Calculated properties

Compound & Space group & Case & Theory & Largest shift of a host atom [Å] \\
\hline
BaAu2AlSn & P4/nmm & point defect Sn_{Au}^× (9-fold site), supercell of 30 atoms & r2SCAN & 0.245 \\
Al5As3Se3 & Pm & point defect As_{i}^×, supercell of 33 atoms & r2SCAN & 1.126 \\
Sc4Ru3Si & P4/mmm & point defect O_{i}^×, supercell of 32 atoms & r2SCAN & 0.403 \\
BaPdBiSb & P21/m & neutral Pd interstitial, 32-atom cell & PBEsol & 0.365 \\
La3Rh9B2Ge & P-3m1 & neutral B interstitial, 30-atom cell & r2SCAN & 0.495 \\
VAl2Cl8 & C2/c & neutral interstitial vanadium, supercell of 44 atoms & r2SCAN+D3(BJ) & 0.889 \\
La2Ir4GeAs3 & P-4m2 & point defect As_{i}^×, supercell of 30 atoms & r2SCAN & 0.490 \\
NbVO5 & P4/nmm & neutral interstitial vanadium, supercell of 28 atoms & r2SCAN & 0.474 \\
In3Ga5P2As6 & P1 & point defect Cu_{i}^×, supercell of 32 atoms & r2SCAN & 0.079 \\
RbCuCl3 & C2/c & neutral Cl interstitial, 40-atom cell & PBEsol & 0.643 \\
CaMg4Ag2 & P4_2/mnm & point defect N_{i}^×, supercell of 28 atoms & r2SCAN & 0.378 \\
Ti4Fe5Al & P4/mmm & neutral Al vacancy, 40-atom cell & r2SCAN & 0.142 \\
FrYPo2 & P63/mmc & neutral H interstitial, 32-atom cell & r2SCAN & 0.130 \\
Sr8PtBi5 & I-4 & point defect N_{i}^×, supercell of 28 atoms & r2SCAN & 1.450 \\
LiNiSO4F & P-1 & point defect O_{i}^×, supercell of 32 atoms & HSE06 & 0.751 \\
Li2SnS3 & C2/c & point defect S_{i}^×, supercell of 24 atoms & r2SCAN & 0.690 \\
Rb2KRhCl6 & P-3m1 & point defect H_{i}^×, supercell of 30 atoms & r2SCAN & 1.016 \\
Ba3InSe4Cl & I4/mcm & point defect Li_{i}^×, supercell of 36 atoms & r2SCAN & 0.623 \\
MgGa2HfO6 & R3 & point defect Cu_{i}^×, supercell of 40 atoms & r2SCAN & 0.323 \\
ordered Ga0.5Al0.5Sb & R3m & point defect Cu_{i}^×, supercell of 32 atoms & r2SCAN & 0.108 \\
copper(II) hexafluorosilicate & P-1 & point defect F_{i}^×, supercell of 32 atoms & r2SCAN & 0.881 \\
Mg3HfNi4 & P4/mmm & neutral H interstitial, 32-atom cell & r2SCAN & 0.118 \\
LaGeI & P-3m1 & point defect Ge_{i}^×, supercell of 24 atoms & r2SCAN+D3(BJ) & 1.278 \\
Sr2PdAg & P2_1/m & point defect V_{Ag}^×, supercell of 32 atoms & r2SCAN & 0.130 \\
LaRuGe & P4/nmm & point defect H_{i}^×, supercell of 24 atoms & r2SCAN & 0.100 \\
ordered In0.25Al0.75P & Cm & point defect H_{i}^×, supercell of 48 atoms & r2SCAN & 0.581 \\
CsRbPdSe2 & Imm2 & neutral O interstitial, 35-atom cell & r2SCAN & 0.502 \\
TaCu3Zn2 & P4/mmm & point defect H_{i}^×, supercell of 24 atoms & r2SCAN & 0.090 \\
Zr2Ta4C5Si & Pm & point defect N_{i}^×, supercell of 24 atoms & r2SCAN & 0.129 \\
Ca3Pd2Ag7 & C2/m & point defect H_{i}^×, supercell of 36 atoms & r2SCAN & 0.134 \\
In2Ga3As4Sb & Cm & point defect Cu_{i}^×, supercell of 30 atoms & r2SCAN & 0.078 \\
silver(II) sulfate & P-1 & point defect O_{i}^×, supercell of 36 atoms & r2SCAN & 0.760 \\